Simulation summary

Formula, Symmetry, Functional, Remark, Calculated minimum direct band gap [eV]
rhombohedral Cd₂Hg₃Te₅ (cadmium mercury telluride), "R3m, no. 160", PBEsol0, "doubtful: differences from other cells or methods may come from unequal k-meshes, smearings or other settings", 0.682